{"compound": "ZnO (zinc oxide)", "system": "yttrium dopant on a zinc site (Y_Zn), with the pure elements as reservoirs", "method": "r²SCAN with HSE06 band edges", "remark": "not checked against measurements", "defect formation enthalpy with the Fermi energy at midgap [eV]": -4.96, "ground-state defect charge for EF − EV = Eg/2 [e]": 1}
{"compound": "zinc-blende InP", "space_group": "F-43m", "system": "As on P's site, with the pure elements as reservoirs", "method": "DFT-HSE06", "remark": "not checked against measurements", "defect formation enthalpy with the Fermi energy at midgap [eV]": 0.03, "ground-state defect charge for EF − EV = Eg/2 [e]": 0.00, "E_f(q = 0, EF = E_VBM) [eV]": 0.03}
{"compound": "MgO (magnesium oxide)", "system": "carbon dopant on a magnesium site (C_Mg), with the pure elements as reservoirs", "method": "rev-vdW-DF2 with HSE06 band edges", "remark": "not checked against measurements", "defect formation enthalpy with the Fermi energy at midgap [eV]": 8.99, "ground-state defect charge for EF − EV = Eg/2 [e]": 1}
{"compound": "GaAs (gallium arsenide)", "system": "strontium dopant on a gallium site (Sr_Ga), with the pure elements as reservoirs", "method": "rev-vdW-DF2 with HSE06 band edges", "remark": "not converged with the cell's size; not checked against measurements", "defect formation enthalpy with the Fermi energy at midgap [eV]": 0.89, "ground-state defect charge for EF − EV = Eg/2 [e]": -1}
{"compound": "monoclinic hafnium oxide", "system": "molybdenum dopant on a hafnium site (Mo_Hf), with the pure elements as reservoirs", "method": "DFT-HSE06", "remark": "a hybrid suits this metal reservoir poorly; not checked against measurements", "defect formation enthalpy with the Fermi energy at midgap [eV]": 5.70, "ground-state defect charge for EF − EV = Eg/2 [e]": 0.00, "E_f(q = +2, EF = E_VBM) [eV]": 1.14, "E_f(q = +1, EF = E_VBM) [eV]": 3.11, "E_f(q = 0, EF = E_VBM) [eV]": 5.70, "E_f(q = -1, EF = E_VBM) [eV]": 9.66}
{"compound": "orthorhombic strontium bismuth tantalate", "space_group": "Cmc2_1", "system": "antimony dopant on a strontium site (Sb_Sr), with the pure elements as reservoirs", "method": "r²SCAN with HSE06 band edges", "remark": "not checked against measurements", "defect formation enthalpy with the Fermi energy at midgap [eV]": 4.81, "ground-state defect charge for EF − EV = Eg/2 [e]": 1}
{"compound": "HfSiO4 (hafnium silicate)", "space_group": "I4_1/amd", "system": "zinc dopant on a hafnium site (Zn_Hf), with the pure elements as reservoirs", "method": "r²SCAN with HSE06 band edges", "remark": "not checked against measurements", "defect formation enthalpy with the Fermi energy at midgap [eV]": 7.55, "ground-state defect charge for EF − EV = Eg/2 [e]": -2}
{"compound": "AlAs (aluminum arsenide)", "system": "boron dopant on an aluminum site (B_Al), with the pure elements as reservoirs", "method": "r²SCAN with HSE06 band edges", "remark": "not checked against measurements", "defect formation enthalpy with the Fermi energy at midgap [eV]": 2.28, "ground-state defect charge for EF − EV = Eg/2 [e]": 0.00}
{"compound": "1T-hafnium disulfide", "system": "copper interstitial (Cu_i), with the pure elements as reservoirs", "method": "rev-vdW-DF2 with HSE06 band edges", "remark": "a lower state may be missing; not checked against measurements", "defect formation enthalpy with the Fermi energy at midgap [eV]": -0.24, "ground-state defect charge for EF − EV = Eg/2 [e]": 1}
{"compound": "alpha-alumina", "system": "copper interstitial (Cu_i), with the pure elements as reservoirs", "method": "r²SCAN with HSE06 band edges", "remark": "a lower state may be missing; not checked against measurements", "defect formation enthalpy with the Fermi energy at midgap [eV]": 5.85, "ground-state defect charge for EF − EV = Eg/2 [e]": 1}
{"compound": "HfZrO4", "space_group": "P-1", "system": "Bi on Zr's site, an ordered alloy, with the pure elements as reservoirs", "method": "rev-vdW-DF2 with HSE06 band edges", "remark": "not checked against measurements", "defect formation enthalpy with the Fermi energy at midgap [eV]": 7.74, "ground-state defect charge for EF − EV = Eg/2 [e]": -1}
{"compound": "Si (silicon)", "system": "substitutional strontium (Sr_Si), with the pure elements as reservoirs", "method": "r²SCAN with HSE06 band edges", "remark": "not converged with the cell's size; not checked against measurements", "defect formation enthalpy with the Fermi energy at midgap [eV]": 3.35, "ground-state defect charge for EF − EV = Eg/2 [e]": 1}
{"compound": "zinc-blende Ge0.5Si0.5", "system": "silver dopant on a silicon site (Ag_Si), with the pure elements as reservoirs", "method": "rev-vdW-DF2 with HSE06 band edges", "remark": "not checked against measurements", "defect formation enthalpy with the Fermi energy at midgap [eV]": 2.05, "ground-state defect charge for EF − EV = Eg/2 [e]": 0.00}
{"compound": "anosovite-type tantalum(V) nitride", "system": "niobium dopant on a tantalum site (Nb_Ta), on the 8f site with 6 N neighbours at a mean 2.09 Å, with the pure elements as reservoirs", "method": "r²SCAN with HSE06 band edges", "remark": "a lower state may be missing; not checked against measurements", "defect formation enthalpy with the Fermi energy at midgap [eV]": 0.53, "ground-state defect charge for EF − EV = Eg/2 [e]": 0.00}
{"compound": "β-Ga2O3", "space_group": "C2/m", "system": "vanadium (V, which isn't a vacancy) on Ga's site, on the 4i site with 6 O neighbours at a mean 2.00 Å, with the pure elements as reservoirs", "method": "DFT-HSE06", "remark": "a hybrid suits this metal reservoir poorly; not checked against measurements", "defect formation enthalpy with the Fermi energy at midgap [eV]": -2.41, "ground-state defect charge for EF − EV = Eg/2 [e]": 1, "E_f(q = +2, EF = E_VBM) [eV]": -5.53, "E_f(q = +1, EF = E_VBM) [eV]": -4.52, "E_f(q = 0, EF = E_VBM) [eV]": -2.15}
{"compound": "ferroelectric LiNbO3", "space_group": "R3c", "system": "Na on Li's site, with the pure elements as reservoirs", "method": "r²SCAN with HSE06 band edges", "remark": "not checked against measurements", "defect formation enthalpy with the Fermi energy at midgap [eV]": 0.72, "ground-state defect charge for EF − EV = Eg/2 [e]": 0.00}